vdW-DF3-opt2 predicts that monoclinic ordered Sn0.25Si0.125Ge0.625 [Cm] has a mixing energy relative to SnSi3 and SnGe3 in the Cm structure of -1.300 meV/atom.